Calculated properties

formula & case & theory & remark & result \\
\hline
amorphous Ga2O3 (a-Ga2O3) & Ga atom (bonded to 4 O; 2.79 Å from the defect) at an O vacancy with one H 2.6 Å away (charge -1; as H on metal; the missing O was bonded to 4 Ga; the metals nearest to the vacant site are Ga at 1.5 Å, Ga at 1.8 Å, Ga at 2.3 Å, Ga at 2.3 Å and Ga at 3.3 Å) & HSE06 on r2SCAN geometries & such values missed their lab check; a learned potential made the glass; metals trap two of the electrons & nuclear quadrupole coupling constant C_Q of ⁷¹Ga -25.3 MHz \\
amorphous GaZnO_x (Ga/Zn = 5/1) & Ga atom (bonded to 4 O; 3.80 Å from the defect) at an O vacancy (charge 0; the missing O was bonded to 3 Ga; nearest metals Ga at 1.3 Å, Ga at 1.4 Å, Ga at 3.0 Å, Ga at 3.2 Å and Ga at 3.5 Å) & HSE06 on r2SCAN geometries & such values missed their lab check; a learned potential made the glass; includes a lasting rearrangement of the glass & nuclear quadrupole coupling constant C_Q of ⁷¹Ga 12.9 MHz \\
amorphous InGaO_x (In/Ga = 1/5) & Ga atom (bonded to 4 O; 3.21 Å from the defect) at interstitial H (charge -1; as H on metal; nearest metals Ga at 1.6 Å, Ga at 1.7 Å, Ga at 2.7 Å, Ga at 3.1 Å and Ga at 3.1 Å) & HSE06 on r2SCAN geometries & such values missed their lab check; a learned potential made the glass; usually not the lowest form at this charge & nuclear quadrupole coupling constant C_Q of ⁷¹Ga 14.2 MHz \\
amorphous In-Ga oxide (In:Ga = 1:2) & Ga atom (bonded to 4 O; 3.53 Å from the defect) at an O vacancy with one H 2.7 Å away (charge -1; as H on metal; the missing O was bonded to 1 In and 2 Ga; the metals nearest to the vacant site are Ga at 0.8 Å, In at 2.3 Å, Ga at 2.8 Å, Ga at 3.2 Å and Ga at 3.5 Å) & LAK on r2SCAN geometries & such values missed their lab check; a learned potential made the glass; metals trap two of the electrons, and in HSE06 such forms are almost never as stable as charge +1 & nuclear quadrupole coupling constant C_Q of ⁷¹Ga 15.1 MHz \\
amorphous GaZnO_x (Ga/Zn = 1/1) & Ga atom (bonded to 4 O; 2.52 Å from the defect) at interstitial H (charge -1; as H on metal; nearest metals Ga at 1.6 Å, Zn at 2.2 Å, Ga at 2.5 Å, Zn at 2.9 Å and Zn at 3.0 Å) & LAK on r2SCAN geometries & such values missed their lab check; a learned potential made the glass; usually not the lowest form at this charge & nuclear quadrupole coupling constant C_Q of ⁷¹Ga 22.6 MHz \\
a-In–Ga–Zn–O with cation ratio In:Ga:Zn = 1:4:1 & Ga atom (bonded to 4 O; 2.81 Å from the defect) at interstitial H (charge -1; as a hydroxyl; nearest metals Zn at 2.3 Å, Ga at 2.3 Å, In at 2.5 Å, Ga at 2.8 Å and Ga at 3.0 Å) & r²SCAN & such values missed their lab check; a learned potential made the glass; metals trap two of the electrons, and in HSE06 such forms are almost never as stable as charge +1 & nuclear quadrupole coupling constant C_Q of ⁷¹Ga -12.5 MHz; asymmetry parameter η of the electric field gradient tensor 0.88 \\
amorphous GaZnO_x (Ga/Zn = 2/1) & Ga atom (bonded to 4 O; to 5 O without the defect; 3.47 Å from the defect) at interstitial H (charge +1; as a hydroxyl; nearest metals Zn at 2.4 Å, Zn at 2.5 Å, Ga at 2.6 Å, Zn at 2.7 Å and Ga at 3.0 Å) & r²SCAN & such values missed their lab check; a learned potential made the glass; includes a lasting rearrangement of the glass & nuclear quadrupole coupling constant C_Q of ⁷¹Ga -8.3 MHz; asymmetry parameter η of the electric field gradient tensor 0.67 \\